Task: estimate the B2GP-PLYP-D3(BJ)//ωB97X-D3(BJ) result for gaseous RuS3⁻ (doublet, anion of: ruthenium trisulfide) (remark: spin-contaminated).
Answer: ΔE_elec (quartet − doublet) 0.22 eV